compound, system, functional, remark, result
α-cristobalite SiO2(101) with 4.9 single silanols per nm², "reaction Y-O-H* + ZnEt2 → Y-O-ZnEt* + C2H6 (next cycle's ligand exchange; following O-H* + YCp3 → O-Y(C5H5)2* + CpH and then O-Y(C5H5)2* + H2O → O-Y(C5H5)(OH)* + CpH and then O-Y(C5H5)(OH)* + H2O → O-Y(OH)2* + CpH; the grafted Y is bonded to three O and one OH of the surface), 1.63 nm² cell", r2SCAN+rVV10, "not checked against measurements; a surface group had already gained or lost an atom, unlike in the equation; the reference surface relaxed to a lower form; the starting fragment isn't quite the equation's", "initial-state adsorption energy ΔE_ads (negative if energetically favourable) -1.13 eV; ΔE from infinitely separated reactants to infinitely separated products -1.12 eV; energy of reaction with all products still adsorbed, relative to the isolated reactants -1.46 eV; E_des of the gas-phase product 0.34 eV"
H-terminated Si(100)-(2×1) with one H per dimer atom, "reaction Si-H* + FeCp2 → Si-Fe(C5H5)* + CpH (ligand exchange on a hydrogen-ended surface), periodic surface cell, 1.18 nm²", HSE06-D3(BJ)//r2SCAN+rVV10, not checked against measurements, "binding energy before reaction (negative if bound) -0.61 eV; E(adsorbed products) − E(separated reactants), before desorption 1.38 eV"
"fluorinated (0001)-oriented alpha-phase Al₂O₃, fluorine areal density 10.2×10¹⁴ cm⁻²", "ligand transfer F* + AlCl(CH3)2 → CH3* + AlFCl(CH3), which hands CH3 to a top Al atom (originally bonded to 2 O and 2 F; already with 2 CH3 in place of as many F), 1.37 nm^2 surface supercell", ωB97M-V//r2SCAN+rVV10, not checked against measurements; the starting surface has a lower form, "initial-state adsorption energy E_ads (negative values indicate binding) -1.57 eV; energy of the adsorbed products relative to the separated reactants, before desorption 0.66 eV"
"Ge(110), with one H on each top Ge atom", "etch step Br2(g) → Br (on a further Ge) + Br (on the site's own Ge), with the surface's Ge-Ge and Ge-Ge parted, and Ge-H formed (the first reaction of Br2 near the Ge-Ge chain bond of (*Ge)(*GeH)2GeH), 1.36 nm² cell", HSE06-D3(BJ)//r2SCAN+rVV10, not checked against measurements, binding energy of the reactant to the surface (negative if bound) -0.37 eV; energy change on forming the product from the separated reactants -0.66 eV
"hydroxylated m-ZrO₂(1̄11) (2.3 terminal OH, 2.3 bridging OH and 2.3 H₂O per nm²)", "reaction O-H* + ZnEt2 → O-ZnEt* + C2H6 (first ligand exchange), periodic surface cell, 1.33 nm²", HSE06-D3(BJ)//r2SCAN+rVV10, not checked against measurements, "binding energy before reaction (negative if bound) -1.08 eV; E(separated products, best site found) − E(separated reactants) -1.98 eV"
bare monoclinic HfO2(-111), "reaction Zr(NMe2)4 → Zr(NMe2)3* + NMe2* (dissociative adsorption), 1.31 nm² cell", HSE06-D3(BJ)//r2SCAN+rVV10, not checked against measurements, "binding energy before reaction (negative if bound) -4.03 eV; reaction energy at the most stable site found, from separated reactants to product -4.44 eV"
clean GaP(001)-(2×4) in the mixed-dimer model, "reaction CBr4(g) → CBr3* + Br* (dissociative adsorption; CBr3 goes to the P atom and Br to the Ga atom) at the two atoms of one dimer (bare Ga and bare P), periodic surface cell, 2.36 nm²", rev-vdW-DF2//r2SCAN+rVV10, not checked against measurements, binding energy before reaction (negative if bound) -0.69 eV; E(product) − E(separated reactants) -2.48 eV
"OH/H-terminated Si₀.₅Ge₀.₅(100) (OH on Si and H on Ge in each dimer, alternating sides of the row)", "etch step (*Ge)2(*GeH)Si(OH) + H2O(g) → (*Ge)(*GeH)Si(OH)2 + *GeH (H2O breaking the Si-Ge back bond), Si site with initial bond lengths Si-O 1.66 Å and Si-Ge 2.38, 2.39, 2.46 Å, breaking the 2.39 Å bond, 1.22 nm² cell", RPBE//r2SCAN+rVV10, not checked against measurements; one random arrangement of the alloy, binding energy of the reactant to the surface (negative if bound) -0.20 eV; energy change on forming the product from the separated reactants 0.10 eV; reaction energy from separated reactants to product at the most favorable site found 0.05 eV